| Crystal | Symmetry | Theory | Intensity reflection coefficient at 450 nm [%] | Intensity reflection coefficient at 550 nm [%] | Intensity reflection coefficient at 633 nm [%] | Intensity reflection coefficient at 650 nm [%] |
|---|---|---|---|---|---|---|
| Mo₂AsS₂ | P2₁/m, #11 | r2SCAN meta-GGA | 44 | 42 | 39 | 39 |
| Hf₃Pd₁₂Zn | P4/mmm, #123 | r2SCAN meta-GGA | 62 | 61 | 57 | 55 |
| Sc₃TiP₄ | Cmmm, #65 | r2SCAN meta-GGA | 41 | 43 | 41 | 40 |
| BaNi₂P₄ | Fddd, #70 | r2SCAN meta-GGA | 41 | 43 | 42 | 42 |
| Pt₂Zn₃In₂ | P6₃/mmc, #194 | r2SCAN meta-GGA | 38 | 65 | 73 | 76 |
| GaHf₂Te₄ | C2/m, #12 | r²SCAN+rVV10 | 28 | 35 | 44 | 45 |
| Ba₂ZnGa₃Al₄ | P4̄m2, #115 | r2SCAN meta-GGA | 61 | 58 | 56 | 56 |
| Ag₄Zn₄In | I4/mmm, #139 | r2SCAN meta-GGA | 73 | 75 | 80 | 81 |
| Ba₂Pd₆GeB | R3̄m, #166 | r2SCAN meta-GGA | 42 | 53 | 51 | 48 |
| LaYGa₃ | Cmcm, #63 | r2SCAN meta-GGA | 46 | 42 | 50 | 51 |
| CaPtCuGe₂ | I4̄m2, #119 | r2SCAN meta-GGA | 39 | 39 | 49 | 50 |
| Ta₄RhIr₃ | Pmmm, #47 | r2SCAN meta-GGA | 57 | 51 | 44 | 42 |